DFT results

According to r2SCAN, hexagonal Bi2InZr6 in P-62m has a width of hyperbolic range of 0.00 eV and a mean interband ε2 from 800 to 2500 nm of 33.